Computed values

[harmonic transition-state theory on optB88-vdW//rev-vdW-DF2] elementary step SiH3Cl* → SiH3* + Cl* on the Si-terminated (111) surface of CoSi2 at a preadsorbed Si coverage of 16.1 nm⁻², 1.12 nm² cell (remark: the same calculation in rev-vdW-DF2 missed its lab check on clean surfaces' barriers): log10 of the forward rate constant in s⁻¹ at 200 °C = 3.1, log10 of the forward rate constant in s⁻¹ at 300 °C = 4.7, log10 of the forward rate constant in s⁻¹ at 400 °C = 5.7, log10 of the reverse rate constant in s⁻¹ at 300 °C, per site at unit coverages = -3.2, common logarithm of the reaction probability per molecule striking the surface from the gas at 300 °C = -7.4
[harmonic transition-state theory on RPBE//rev-vdW-DF2] the reaction AlH2(hfac)* → AlH2* + hfac* on Rh(111), hfac: hexafluoroacetylacetonate (remark: only an estimate, as no saddle converged): log10 of the forward rate constant in s⁻¹ at 200 °C = 1.0, log10 of the forward rate constant in s⁻¹ at 300 °C = 3.1, log10 of the forward rate constant in s⁻¹ at 400 °C = 4.6, common logarithm of the reaction probability per molecule striking the surface from the gas at 300 °C = -9.7